Computed values

GeBiSbTe4 in C2/m; rev-vdW-DF2; average spacing between adjacent layers 13.76 Å
monoclinic TiPtSe2Te2 in Cm; r2SCAN+D3(BJ); average spacing between adjacent layers 6.123 Å
monoclinic Bi2InSbTe6 in Cm; PBE+D3(BJ); average spacing between adjacent layers 9.975 Å
Bi2Sb4Se2Te7 in C2/m; PBE+D3(BJ); average spacing between adjacent layers 9.890 Å